{"formula": "NiAuIn2", "sg": "R3m", "xc": "PET-OMat-S (machine-learned potential)", "volume per atom [Å³/atom]": 20.1}
{"formula": "Ta5Ti3C4", "sg": "Cm", "xc": "DFT (PBEsol)", "calculated electronic band gap [eV]": 0.00}
{"formula": "ordered TiTe0.75Se0.25", "sg": "C2", "xc": "DFT (r2SCAN)", "⟨dNN⟩ (Ti site, 6-fold coordination) [Å]": 2.751}
{"formula": "TaSbO5", "sg": "P4/nmm", "xc": "HISS+SOC", "calculated direct band gap [eV]": 5.489}
{"formula": "SbTe5", "sg": "P2/m", "case": "+1% biaxial strain in the (001) plane", "xc": "DFT (LDA)", "softest optical mode frequency at q = 0 (negative if unstable) [cm^-1]": 21.61}
{"formula": "YInSe3", "sg": "Pnma", "xc": "r2SCAN+D3(BJ)-ATM", "volume per atom [Å³/atom]": 25.0}
{"formula": "ordered CdSn0.5Si0.5Bi2", "sg": "I-42m", "xc": "DFT (PBEsol)", "electronic density of states near the Fermi level (within about 0.2 eV) [states/eV per atom]": 0.270, "Voigt–Reuss–Hill shear modulus [GPa]": 9.43, "Hill-averaged Young's modulus [GPa]": 26.20, "elastic stiffness constant C11 [GPa]": 49.48, "elastic stiffness constant C12 [GPa]": 34.77, "elastic stiffness constant C13 [GPa]": 34.11}
{"formula": "Hg4S3Te", "sg": "R3m", "xc": "r2SCAN+SOC", "calculated electronic band gap [eV]": 0.00}
{"formula": "Ca2MgPAs", "sg": "Cmc2_1", "case": "+2.4% biaxial strain in the (010) plane, other dimensions held", "xc": "hybrid DFT (HSE06)", "calculated direct band gap [eV]": 2.256}
{"formula": "ZrS", "sg": "Cmcm", "xc": "r2SCAN+SOC", "calculated electronic band gap [eV]": 0.00, "observed": "ZrS (NaCl type, Fm-3m): band gap 0 eV (a metal, no gap)"}
{"formula": "SrPdPt2O6", "sg": "Cmmm", "case": "+4.5% biaxial strain in the (100) plane", "xc": "DFT (r2SCAN)", "longest Pd bond length in the first coordination shell [Å]": 2.061, "(100) out-of-plane strain [%]": -3.401}
{"formula": "Sc3Ru2Cd", "sg": "P4/mmm", "xc": "DFT (PBEsol)", "remark": "doubtful", "electronic density of states near the Fermi level (within about 0.2 eV) [states/eV per atom]": 0.654}
{"formula": "NiPt5Cu4Ga2", "sg": "C2/m", "xc": "HSEsol", "electronic density of states near the Fermi level (within about 0.4 eV) [states/eV per atom]": 0.268, "formation energy referenced to the Cmmm phases of Ni3Cu2Ga and Pt3Cu2Ga [meV/atom]": -5.395}
{"formula": "SrAuH3", "sg": "R3m", "xc": "SG4", "remark": "doubtful: the cell is unstable against strain in DFT", "elastic stiffness constant C11 [GPa]": 81.71, "elastic stiffness constant C12 [GPa]": 29.69, "elastic stiffness constant C13 [GPa]": 20.36, "elastic stiffness constant C33 [GPa]": 41.25, "elastic stiffness constant C44 [GPa]": -1.16}
{"formula": "ZrAgSn", "sg": "I4mm", "xc": "DFT (PBEsol)", "ΔHf [eV atom⁻¹]": -0.19}
{"formula": "ordered ZnS0.8Te0.2", "sg": "R3m", "case": "at 4.5 GPa", "xc": "hybrid DFT (HSE06)", "volumetric change [%]": -5.761}
{"formula": "ordered BeSe0.5Te0.5", "sg": "I-42d", "case": "+2.25% biaxial strain in the (100) plane", "xc": "r2SCAN+D3(BJ)", "ΔE vs. the undeformed cell [meV/atom]": 7.539, "direction-averaged in-plane stress σip (positive for tension) [GPa]": 2.673}
{"formula": "Rb2KNbO4", "sg": "I-42m", "xc": "DFT (r2SCAN)", "me* [m₀]": 0.61}
{"formula": "SiH3I", "sg": "Pmn2_1", "xc": "HSE06+D3", "calculated direct band gap [eV]": 4.806}
{"formula": "Ta2Sn", "sg": "I4/mmm", "xc": "DFT (PBEsol)", "electronic density of states near the Fermi level (within about 0.2 eV) [states/eV per atom]": 0.450, "Fermi-surface average of vF [10⁵ m/s]": 5.039}
{"formula": "Ag2CdSiTe4", "sg": "I-42m", "xc": "SCAN+rVV10", "volume per atom [Å³/atom]": 30.6}
{"formula": "SiSb2Te4", "sg": "R-3m", "xc": "rev-vdW-DF2", "ΔHf [eV atom⁻¹]": -0.04}
{"formula": "ordered AlAs0.5Sb0.5", "sg": "P-4m2", "xc": "SCAN+rVV10", "me* [m₀]": 0.17}
{"formula": "RbKCdS2", "sg": "I-4m2", "xc": "TASK", "hole eff. mass (directional harmonic avg.) [m₀]": 2.204}
{"formula": "Ta2VCo", "sg": "Immm", "xc": "MACE-MPA-0 (machine-learned potential)", "volume per atom [Å³/atom]": 14.9}
{"formula": "MgY2ScO", "sg": "P4/mmm", "xc": "SevenNet-0 (machine-learned potential)", "bulk modulus B [GPa]": 80}
{"formula": "WAlSeS3", "sg": "Amm2", "xc": "DFT (r2SCAN)", "remark": "doubtful: the cells may differ in a second way, such as a distortion that only some of them made, so their differences needn't come from the stated change", "electronic density of states near the Fermi level (within about 0.4 eV) [states/eV per atom]": 0.313}
{"formula": "NaLiSe", "sg": "R-3m", "xc": "DFT (r2SCAN)", "volume per atom [Å³/atom]": 20.5}
{"formula": "ordered Ga2.5Al0.5As2Bi", "sg": "P3m1", "xc": "revTPSS", "remark": "doubtful: it includes the strain energy of another functional's geometry", "ΔHf [eV atom⁻¹]": -0.12}
{"formula": "Ti2Co2NiAl", "sg": "P2/m", "xc": "hybrid DFT (HSE06)", "calculated electronic band gap [eV]": 0.00}
{"formula": "α-HgS", "case": "-4.5% biaxial strain in the (10-10) plane, other dimensions held", "xc": "HSE06+D3(BJ)", "calculated electronic band gap [eV]": 1.82, "observed": "unstrained HgS (hexagonal, P3121): band gap 2.0 eV (300 K)"}
{"formula": "HgGa4Sb4Te", "sg": "R3m", "case": "+2% uniaxial strain along [11-20], other dimensions held", "xc": "PET-OMat-S (machine-learned potential)", "ΔE vs. the undeformed cell [meV/atom]": 2.676, "uniaxial normal stress (compression negative) [GPa]": 1.366}